orthorhombic KNaNiF4 (space group Fmm2, No. 42), at 2.5 GPa | DFT (LDA) | magnetic moment: 0.00 μB per atom
FeB-type TiSi (space group Pnma, No. 62), +3% biaxial strain in the (010) plane | DFT-PBEsol | longest Ti bond length in the first coordination shell: 2.828 Å | ε⊥ (normal to the (010) plane): -2.141 %
monoclinic Pt2CoNi (space group P2/m, No. 10) | DFT-PBEsol | average volume per atom: 13.0 Å^3/atom
ScGe2InTe5 (space group P3m1) | rVV10 | cell parameter a: 4.278 Å | lattice parameter c: 17.20 Å | crystallographic density Dx: 5.741 g/cm3 | mean NN distance: 2.947 Å | shortest center-to-vertex distance in the Ge coordination polyhedron: 2.964 Å | longest Ge bond length in the first coordination shell: 3.138 Å
monoclinic ScAlO3 (space group C2/c, No. 15), at 8 GPa | DFT-r2SCAN | cell parameter a: 8.670 Å | length of lattice vector b: 5.086 Å | lattice parameter c: 5.020 Å | crystallographic density Dx: 4.382 g/cm3 | mean NN distance: 1.887 Å | shortest center-to-vertex distance in the Al coordination polyhedron: 1.849 Å [experiment: ScAlO3 (perovskite, Pnma) at ambient pressure: density = 4.28 g/cm³]
orthorhombic GeSi3C3Sn (space group Pmm2, No. 25), +3% uniaxial strain along [100] | GFN1-xTB (tight binding) | average volume per atom: 13.9 Å^3/atom
orthorhombic CoNi3Si8 (space group Cmmm, No. 65) | DFT-PBEsol (remark: doubtful: it includes the strain energy of another functional's geometry) | formation energy from the elements: -0.49 eV atom⁻¹
Mn2PI (space group R-3m) | DFT-PBE | average volume per atom: 20.2 Å^3/atom